DFT results

[vdW-DF-cx] Ti4AuC2As (P-6m2): near-Fermi-level density of states (DOS, window half-width ≈ 0.2 eV) = 0.730 states/eV per atom
[r2SCAN] MnGaGe (P4/nmm), +2% biaxial strain in (001), no Poisson relaxation: near-Fermi-level density of states (DOS, window half-width ≈ 0.2 eV) = 0.504 states/eV per atom, spin polarization P close to the Fermi level = -13.06 %, highest spin magnetic moment among all atomic sites = 2.996 μB [measured: unstrained MnGaGe (Cu2Sb type, P4/nmm): ordered moment 1.66 μB (for Mn, M(I) site)]
[PBEsol] MgLu3Rh3Cu2 (Amm2): near-Fermi-level density of states (DOS, window half-width ≈ 0.2 eV) = 0.419 states/eV per atom
[GAM] Ti3Co2PdSi3 (Cm): near-Fermi-level density of states (DOS, window half-width ≈ 0.2 eV) = 0.721 states/eV per atom
[rev-vdW-DF2] Ti2Rh2GaAl (P-6m2): near-Fermi-level density of states (DOS, window half-width ≈ 0.2 eV) = 0.651 states/eV per atom
[r2SCAN] PtCo2PdNi4 (P-4m2): near-Fermi-level density of states (DOS, window half-width ≈ 0.2 eV) = 1.042 states/eV per atom, spin polarization P close to the Fermi level = -74.34 %, highest spin magnetic moment among all atomic sites = 2.031 μB
[r2SCAN-L] L12 VPd3, -0.5% isotropic strain within the (001) plane: near-Fermi-level density of states (DOS, window half-width ≈ 0.2 eV) = 0.974 states/eV per atom, spin polarization P close to the Fermi level = 75.15 %, highest spin magnetic moment among all atomic sites = 1.531 μB, strain-induced change in total energy = 0.078 meV/atom, ⟨σ_∥⟩ (tension positive) = -1.185 GPa
[r2SCAN] Zr7Mn2 (C2/m): near-Fermi-level density of states (DOS, window half-width ≈ 0.2 eV) = 0.785 states/eV per atom
[HSE06] Mn2Ni4PtPd (Pmmm), +0.75% isotropic strain within the (001) plane: near-Fermi-level density of states (DOS, window half-width ≈ 0.2 eV) = 0.306 states/eV per atom, spin polarization P close to the Fermi level = -13.28 %, highest spin magnetic moment among all atomic sites = 4.232 μB, strain-induced change in total energy = 0.320 meV/atom, ⟨σ_∥⟩ (tension positive) = -0.698 GPa
[r2SCAN] CaLiGa3 (I-4m2), -1.5% strain applied along the [100] axis: near-Fermi-level density of states (DOS, window half-width ≈ 0.2 eV) = 0.338 states/eV per atom, strain-induced change in total energy = 1.253 meV/atom, tension-positive uniaxial stress = -1.306 GPa
[r2SCAN] MnNi5Pd2 (I4/mmm), cell parameters taken from MnNi5Cu2: near-Fermi-level density of states (DOS, window half-width ≈ 0.2 eV) = 0.787 states/eV per atom, spin polarization P close to the Fermi level = -48.49 %, highest spin magnetic moment among all atomic sites = 3.441 μB
[PBEsol] Ru2Al3 (I4/mmm), -1.5% isotropic strain within the (001) plane: near-Fermi-level density of states (DOS, window half-width ≈ 0.2 eV) = 0.294 states/eV per atom, strain-induced change in total energy = 7.367 meV/atom, ⟨σ_∥⟩ (tension positive) = -5.767 GPa
[r2SCAN] Pd5NiGe4 (Pm): near-Fermi-level density of states (DOS, window half-width ≈ 0.2 eV) = 0.200 states/eV per atom
[HSE06] Y4PdAu2Zn (R-3m), -1% strain applied along the [11-20] axis: near-Fermi-level density of states (DOS, window half-width ≈ 0.2 eV) = 0.443 states/eV per atom
[r2SCAN] AcAgTeO6 (P312) (remark: doubtful: a missing or small moment may come from starting with too little spin, or none): near-Fermi-level density of states (DOS, window half-width ≈ 0.2 eV) = 0.895 states/eV per atom
[PBEsol+U] Ti4N3O (Cmmm): near-Fermi-level density of states (DOS, window half-width ≈ 0.2 eV) = 0.396 states/eV per atom
[HLE17] CaIn2Sb (P4/mmm), on the lattice of CaIn2Bi: near-Fermi-level density of states (DOS, window half-width ≈ 0.2 eV) = 0.392 states/eV per atom
[MS0] Fe7Pb (I4/mmm): near-Fermi-level density of states (DOS, window half-width ≈ 0.2 eV) = 0.613 states/eV per atom, spin polarization P close to the Fermi level = -25.55 %, highest spin magnetic moment among all atomic sites = 2.671 μB
[PBEsol] Pd2Fe2Co3 (R3m): near-Fermi-level density of states (DOS, window half-width ≈ 0.2 eV) = 1.042 states/eV per atom, spin polarization P close to the Fermi level = -62.69 %, highest spin magnetic moment among all atomic sites = 2.776 μB
[r2SCAN-L] MoTiSe3Te (Cm): near-Fermi-level density of states (DOS, window half-width ≈ 0.2 eV) = 0.675 states/eV per atom
[rev-vdW-DF2] TaMo2W3Al2 (C2), -1.5% biaxial strain in the (001) plane: near-Fermi-level density of states (DOS, window half-width ≈ 0.2 eV) = 0.299 states/eV per atom
[r2SCAN] RuCuAl3 (I4mm), [110], [001] shear strain component = +4.5%: near-Fermi-level density of states (DOS, window half-width ≈ 0.2 eV) = 0.231 states/eV per atom, strain-induced change in total energy = 9.817 meV/atom, shear stress τ = 5.181 GPa
[SCAN+rVV10] SrAuSn3 (I4mm): near-Fermi-level density of states (DOS, window half-width ≈ 0.2 eV) = 0.264 states/eV per atom
[r2SCAN] La4PtZn2Pd (Pmm2), cell parameters taken from La4PtNi2Pd: near-Fermi-level density of states (DOS, window half-width ≈ 0.2 eV) = 0.916 states/eV per atom
[WC] La2Cu2Au3 (C2/m), at 1 GPa: near-Fermi-level density of states (DOS, window half-width ≈ 0.2 eV) = 0.599 states/eV per atom
[r2SCAN] TiNi6Al (Pmm2), cell parameters taken from TiCu6Al: near-Fermi-level density of states (DOS, window half-width ≈ 0.2 eV) = 0.978 states/eV per atom
[PBEsol] niobium, -3% strain applied along the [001] axis: near-Fermi-level density of states (DOS, window half-width ≈ 0.2 eV) = 1.515 states/eV per atom, average electron speed at the Fermi level = 5.530 10⁵ m/s, strain-induced change in total energy = 7.922 meV/atom, tension-positive uniaxial stress = -4.510 GPa
[PBEsol+SOC] UPd5Al2 (I4/mmm), +2.25% isotropic strain within the (110) plane: near-Fermi-level density of states (DOS, window half-width ≈ 0.2 eV) = 1.063 states/eV per atom, highest spin magnetic moment among all atomic sites = 1.644 μB, largest single-atom μ_orb (magnitude) = 2.915 μB
[GW (G₀W₀@PBEsol)] TiIr2Al (Fm-3m): near-Fermi-level density of states (DOS, window half-width ≈ 0.2 eV) = 1.080 states/eV per atom, average electron speed at the Fermi level = 2.611 10⁵ m/s
[WC] Bi2LaAlO6 (P4/mmm): near-Fermi-level density of states (DOS, window half-width ≈ 0.2 eV) = 0.084 states/eV per atom
[r2SCAN-L] Ni7Ge (P-6m2), +3.6% isotropic strain within the (0001) plane: near-Fermi-level density of states (DOS, window half-width ≈ 0.2 eV) = 1.506 states/eV per atom, spin polarization P close to the Fermi level = -69.54 %, highest spin magnetic moment among all atomic sites = 0.675 μB
[r2SCAN] Al2AgCu4 (R3m): near-Fermi-level density of states (DOS, window half-width ≈ 0.2 eV) = 0.257 states/eV per atom